DFT results

We ran WC on tetragonal ordered Al0.2Ga0.8 (P4/nbm) (in the InGa4 lattice) and found that its density of electronic states g(E) within roughly 0.2 eV on either side of the Fermi level is 0.412 states/eV per atom.
When WC-type MoP (strained +2.25% in shear between [1-100] and [11-20]) is calculated with PBE, the density of electronic states g(E) within roughly 0.2 eV on either side of the Fermi level is 0.414 states/eV per atom, the mean Fermi speed is 5.919 10⁵ m/s, the strain energy is 2.493 meV/atom and the σ_shear is 2.423 GPa.
When hexagonal ordered MnS0.5Se0.5 (P-6m2) (uniaxial [1-100] strain of +2%, laterally clamped) is calculated with PBE (remark: doubtful), the density of electronic states g(E) within roughly 0.2 eV on either side of the Fermi level is 0.170 states/eV per atom and the mean Fermi speed is 2.918 10⁵ m/s.
When tetragonal ZnSnS2 (P4mm) (in the CdSnS2 lattice) is calculated with rev-vdW-DF2, the density of electronic states g(E) within roughly 0.2 eV on either side of the Fermi level is 0.248 states/eV per atom and the mean Fermi speed is 3.876 10⁵ m/s.
When hexagonal WPdGe (P-62m) (in the TiPdGe lattice) is calculated with PBEsol, the density of electronic states g(E) within roughly 0.2 eV on either side of the Fermi level is 0.771 states/eV per atom.
We ran r2SCAN on trigonal AgInOSe (P3m1) and found that its density of electronic states g(E) within roughly 0.2 eV on either side of the Fermi level is 0.435 states/eV per atom.
When orthorhombic ordered GaSbSe0.5S0.5Te2 (Imm2) is calculated with PBE (remark: doubtful), the density of electronic states g(E) within roughly 0.2 eV on either side of the Fermi level is 0.350 states/eV per atom.
We ran PBE on orthorhombic VPtNi (Imm2) and found that its density of electronic states g(E) within roughly 0.2 eV on either side of the Fermi level is 0.792 states/eV per atom and its mean Fermi speed is 3.626 10⁵ m/s.
We ran LDA on orthorhombic PtNiSi2 (Pmc21) ((010) biaxial strain, ε = +2%) and found that its density of electronic states g(E) within roughly 0.2 eV on either side of the Fermi level is 0.227 states/eV per atom, its strain energy is 9.449 meV/atom and its mean in-plane stress (negative in compression) is 5.695 GPa.
When Hf2ZrNb2N5 (I4mm) is calculated with WC, the density of electronic states g(E) within roughly 0.2 eV on either side of the Fermi level is 0.351 states/eV per atom.
We ran revTPSS on osbornite (TiN) and found that its density of electronic states g(E) within roughly 0.2 eV on either side of the Fermi level is 0.411 states/eV per atom and its mean Fermi speed is 7.246 10⁵ m/s.
When rhombohedral TaTi4C5 (R-3m) (under uniaxial strain of +1.5% in the [0001] direction) is calculated with r2SCAN, the density of electronic states g(E) within roughly 0.2 eV on either side of the Fermi level is 0.210 states/eV per atom, the strain energy is 3.400 meV/atom and the axial stress under uniaxial loading (tensile positive) is 7.214 GPa.
When hexagonal ReO3 (P6322) ((0001) biaxial strain, ε = +3%) is calculated with r2SCAN, the density of electronic states g(E) within roughly 0.2 eV on either side of the Fermi level is 0.211 states/eV per atom, the strain energy is 20.18 meV/atom and the mean in-plane stress (negative in compression) is 9.417 GPa.
When 2H-Ag is calculated with SCC-DFTB (tight binding), the density of electronic states g(E) within roughly 0.2 eV on either side of the Fermi level is 0.354 states/eV per atom and the mean Fermi speed is 11.11 10⁵ m/s.
When ScTa2Fe (P4/mmm) is calculated with r²SCAN+rVV10, the density of electronic states g(E) within roughly 0.2 eV on either side of the Fermi level is 0.734 states/eV per atom, the mean Fermi speed is 3.726 10⁵ m/s, the spin polarization near the Fermi level is -4.80 % and the maximum spin magnetic moment on a single atom is 1.472 μB.
When tetragonal GaSb (P4/mmm) is calculated with WC, the density of electronic states g(E) within roughly 0.2 eV on either side of the Fermi level is 0.533 states/eV per atom and the mean Fermi speed is 9.725 10⁵ m/s.